Simulation summary

rhombohedral BaCeO3 (R-3c, rhombohedral) | r2SCAN | theoretical band gap 2.5 eV; vs experiment: BaCeO3 (Pnma): optical gap = 3.1 eV (powder, onset of absorption edge, air-annealed, optical transmission)